{"formula": "MnFe3Co(010) slab", "sg": "Imm2", "case": "3.5 Å film", "xc": "MEAM (force field)", "γ_surf [J/m²]": 2.08}
{"formula": "Y3ScAg2(110) slab", "sg": "P4/mmm", "case": "10.0 Å film", "xc": "PET-OMat-S (machine-learned potential)", "γ_surf [J/m²]": 0.84}
{"formula": "ordered RuGe0.5Si0.5(001) slab", "sg": "P21", "case": "9.5 Å film", "xc": "PET-OMAD-S (machine-learned potential)", "γ_surf [J/m²]": 2.42}
{"formula": "MgTi4N5(001) slab", "sg": "Immm", "case": "22.4 Å film", "xc": "r2SCAN", "γ_surf [J/m²]": 3.14}
{"formula": "RhCo(110) slab", "sg": "P4/mmm", "case": "9.2 Å film", "xc": "HSE06", "remark": "doubtful: it includes the strain energy of another functional's geometry", "γ_surf [J/m²]": 1.87}
{"formula": "ordered Mg0.5Cd0.5S0.75Te0.25(11-20) slab", "sg": "R3m", "case": "4.2 Å film", "xc": "r²SCAN+rVV10", "remark": "doubtful: it includes the strain energy of another functional's geometry", "γ_surf [J/m²]": 0.45}
{"formula": "MnPd4Al5", "sg": "P4/mmm", "case": "(110) surface, 8.5 Å film", "xc": "HSE06", "remark": "doubtful: it includes the strain energy of another functional's geometry", "γ_surf [J/m²]": 1.14}
{"formula": "Ti5Co4Al(101) slab", "sg": "P4/mmm", "case": "8.5 Å film", "xc": "EAM (force field)", "γ_surf [J/m²]": 1.68}
{"formula": "La2Rh2Au(110) slab", "sg": "Cmmm", "case": "7.6 Å film", "xc": "r2SCAN", "γ_surf [J/m²]": 1.17}
{"formula": "ordered Cd0.5Zn0.5S(110) slab", "sg": "Pmn21", "case": "13.7 Å film", "xc": "HSE06", "γ_surf [J/m²]": 0.35}
{"formula": "gadolinium digermanate(110) slab", "sg": "C2/m", "case": "11.1 Å film", "xc": "r²SCAN+SOC", "remark": "doubtful: it includes the strain energy of another functional's geometry", "γ_surf [J/m²]": 0.94}
{"formula": "Ni3Ge4(001) slab", "sg": "C2/m", "case": "9.3 Å film", "xc": "HSE06", "remark": "doubtful: it includes the strain energy of another functional's geometry", "γ_surf [J/m²]": 1.24}
{"formula": "TiNiSi-type YPdAl(001) slab", "case": "11.5 Å film", "xc": "r²SCAN+D3(BJ)-ATM", "γ_surf [J/m²]": 1.70}
{"formula": "disilicon carbide(110) slab", "sg": "I41/amd", "case": "8.0 Å film", "xc": "HSE03", "remark": "doubtful: it includes the strain energy of another functional's geometry", "γ_surf [J/m²]": 2.06}
{"formula": "Ba2AuCuAs2(11-20) slab", "sg": "P-6m2", "case": "6.6 Å film", "xc": "SG4", "remark": "doubtful: it includes the strain energy of another functional's geometry", "γ_surf [J/m²]": 0.76}
{"formula": "Bi2Si2O7(110) slab", "sg": "C2/m", "case": "16.7 Å film", "xc": "r²SCAN+D3(BJ)-ATM", "γ_surf [J/m²]": 0.74}
{"formula": "Mg2CdHgSe4", "sg": "P3m1", "case": "(11-20) surface, 10.7 Å film", "xc": "PBEsol", "γ_surf [J/m²]": 0.34}
{"formula": "AgCuSb(001) slab", "sg": "P4/nmm", "case": "12.6 Å film", "xc": "PET-OMat-S (machine-learned potential)", "γ_surf [J/m²]": 0.42}
{"formula": "BeZnGe2As4", "sg": "I-42m", "case": "(100) surface, 11.1 Å film", "xc": "PET-MAD-S 1.6 (machine-learned potential)", "γ_surf [J/m²]": 1.04}
{"formula": "HfZrN2", "sg": "P63/mmc", "case": "(11-20) surface, 4.8 Å film", "xc": "PBEsol", "γ_surf [J/m²]": 2.84}
{"formula": "PbAl2ZrO6(11-20) slab", "sg": "P-3m1", "case": "3.4 Å film", "xc": "HSE06", "γ_surf [J/m²]": 0.30}
{"formula": "YRh2B2C(100) slab", "sg": "I4/mmm", "case": "7.5 Å film", "xc": "HISS+SOC", "remark": "doubtful: it includes the strain energy of another functional's geometry", "γ_surf [J/m²]": 2.02}
{"formula": "Mg2Hf2Pt3", "sg": "R-3m", "case": "(10-11) surface, 3.9 Å film", "xc": "r2SCAN", "γ_surf [J/m²]": 1.76}
{"formula": "IrPTe(010) slab", "sg": "Pca21", "case": "6.1 Å film", "xc": "LDA", "remark": "doubtful: it includes the strain energy of another functional's geometry", "γ_surf [J/m²]": 1.04}